Calculated properties

tetragonal NaBH4 (space group P4_2/nmc)
functional: r2SCAN meta-GGA
volume: 8.9 Å³/atom

monoclinic Tl2ZnF8 (space group C2/m)
functional: r2SCAN+rVV10
volume: 13.0 Å³/atom

monoclinic Hg6B8O15 (space group P2/c)
functional: r2SCAN+rVV10
net magnetic moment: 0.00 μB/atom

tetragonal PbBiO2Br (space group P4/mmm), gap: HSE06, wavelength: 589, thickness: 500
functional: r2SCAN+rVV10 with independent particles and HSE06's gap, at long wavelengths
long-wave refractive index by independent particles: 2.39
long-wave birefringence by independent particles: 0.116